DFT results

Calculations on orthorhombic Ba4Ti3O10 (space group Fmm2) with r2SCAN+rVV10 yield a B0 of 115 GPa.
Calculations on tetragonal Ca2ZnMn3Sn2O12 (space group P4_2/n) with r2SCAN+U yield a density ρ of 5.65 g cm⁻³.
Calculations on monoclinic MgZn2Te3 (space group Cc) with GLLB-SC yield a computed offset of the lowest direct bandgap above the fundamental bandgap with the GLLB-SC functional of 0.00 eV.
With r2SCAN+U, we obtain for CuV3O8 (space group P-1) a magnetic moment per atom of 0.00 Bohr magnetons per atom.
With r2SCAN, we obtain for the (021) surface of Y3Pd (space group Pnma) a surface formation energy of 1.13 J m⁻².
Calculations on monoclinic PbZrO4 (space group P2/c) with HSE06 yield a computed band gap of 3.29 eV.
With r2SCAN+DMFT at 600 K with a fixed double counting, paramagnetic, we obtain for hexagonal ZrMn6Ga2Sn4 (space group P6/mmm) a DMFT spectral gap in the paramagnetic state of 0.0 eV, a maximum DMFT instantaneous local moment √⟨m_z²⟩ of 3.20 μB and a largest PM-state long-lived site magnetic moment along one axis calculated with DMFT of 2.83 μB.
With HSE06, we obtain for pekovite (SrSi2B2O8) a computed band gap of 7.46 eV.
With r2SCAN, we obtain for hexagonal TiCoSi (space group P-62m) a density ρ of 5.81 g cm⁻³, a ΔE vs. competing phases of 22 meV atom⁻¹, a crystal binding energy relative to isolated atoms of 5.43 eV/atom and a DOS(EF) of 0.39 per eV per atom.
With r2SCAN, we obtain for hexagonal Ti10Si3As3 (space group P-62m) a shear modulus G of 74 GPa and a Young's modulus (Y) of 188 GPa.
With HSE06, we obtain for wurtzstannite Cu2MnGeS4 a magnetic moment per atom of 0.00 Bohr magnetons per atom.
With r2SCAN+rVV10, we obtain for orthorhombic SrInI3 (space group Cmcm) a density ρ of 4.62 g cm⁻³, a ΔE vs. competing phases of 24 meV atom⁻¹ and a crystal binding energy relative to isolated atoms of 3.14 eV/atom.
Calculations on cubic TiAs12O20 (space group I23) with r2SCAN yield a mean atomic volume of 12.7 Å3/atom.
Calculations on the (010) surface of NaUO3 (space group Pnma) with r2SCAN (remark: may be polar) yield a surface formation energy of 1.03 J m⁻².
Calculations on dolomite-type SrSn(BO3)2 (space group R-3) with DD-r2SCANH with spin-orbit coupling yield an excess of the smallest direct bandgap over the fundamental bandgap at the DD-r2SCANH level of 0.53 eV.
With r2SCAN+rVV10, we obtain for monoclinic AgCdAlTe3 (space group Cc) a density ρ of 5.51 g cm⁻³, a ΔE vs. competing phases of 13 meV atom⁻¹ and a crystal binding energy relative to isolated atoms of 3.05 eV/atom.
Calculations on a (1 1 1)-oriented surface of tetragonal BaGdCuO2(BO3) (space group P4bm) with r2SCAN (remark: may be polar) yield a surface formation energy of 1.15 J m⁻².
With r2SCAN, we obtain for tetragonal Sr4Hf3O10 (space group I4/mmm) a mean atomic volume of 14.5 Å3/atom.
With r2SCAN+rVV10, we obtain for the (1 1 -1) triclinic CNS2F5 surface (space group P-1) a surface formation energy of 0.13 J m⁻².
Calculations on the (1 0 -2) triclinic C22H4O2F8 surface (space group P-1) with r2SCAN+rVV10 yield a surface formation energy of 0.13 J m⁻².
Calculations on the (1 1 2) tetragonal Hf2Pt3Cu surface (space group P4mm) with r2SCAN yield a surface formation energy of 1.94 J m⁻².
With HSE06, we obtain for orthorhombic NaBiHf2O6 (space group Pmn2_1) a computed band gap of 4.42 eV.
With r2SCAN, we obtain for the (010) surface of Ti10Al3Sb3 (space group Fmm2) a surface formation energy of 1.71 J m⁻².
Calculations on hexagonal BaZnGe (space group P6_3/mmc) with r2SCAN yield an enthalpy of formation of -0.60 eV/atom.